DFT results

Crystal  Space group  Functional  Bulk modulus B [GPa]
monoclinic Pt2Si3  #14  r2SCAN  167
tetragonal Ba4TcO6  #139  r2SCAN  99
CaNi2As2  I4/mmm  r2SCAN  93
Cu3VTe3Se  R3m  r2SCAN  36
tetragonal K2Si2O5  #87  r2SCAN  38
KGaOS  Cmcm  r2SCAN+rVV10  44
triclinic CaY6TcSi8O28  #1  r2SCAN  108
monoclinic Ru3BiSb5  #4  r2SCAN+rVV10  126
monoclinic Na2Si7As6  #11  r2SCAN+rVV10  35
HgZn6O7  R3  r2SCAN+rVV10  144
Cs2YCuP2  P-4m2  r2SCAN+rVV10  30
monoclinic Mg2Ti7O15  #11  r2SCAN  183
Y3CBi  Cmmm  r2SCAN  71
tetragonal W10Ge10Si9  #81  r2SCAN  192
Sc35GeN32  P4/mmm  r2SCAN  190
AgMg2GaSe4  I-42m  r2SCAN+rVV10  55